First-principles data

We ran r2SCAN+rVV10 on an F atom (bonded to Ir of the surface; one of 3 alike) of reacted ClF3 (split into Cl (on Ir) and 3 × F (on Ir)) on pristine Ir(111) (0.98 nm⁻² coverage) (remark: other products may be lower) and found that its bond length F-Ir (to the surface) is 1.94 Å and its height above the adsorbate-free surface's top heavy atom is 2.0 Å.